r2SCAN+rVV10 gives NiAsO4 (I41md) a maximum local spin moment of 0.996 μ_B.
DFT (PBEsol) gives Mo4Cr5 (I4/mmm) a lowest zone-center optical phonon frequency (negative if imaginary) of 150.4 cm⁻¹.
DFT (PBEsol) gives FrRbO4 (C2/m) an average DOS within approximately ±0.2 eV of the Fermi level of 1.838 states/eV per atom, a Voigt–Reuss–Hill shear modulus of 7.92 GPa, a polycrystalline Young's modulus (Hill) of 20.93 GPa, a VRH Poisson's ratio of 0.321, a longitudinal sound velocity v_l (polycrystalline) of 2.468 km s⁻¹ and a S-wave velocity of the polycrystalline material of 1.266 km s⁻¹.
HSE12s predicts that a neutral missing Ca atom in Ca2ZnSn (P4/mmm) (periodic cell with 32 atoms) has an average DOS within approximately ±0.4 eV of the Fermi level of 0.309 states/eV per atom.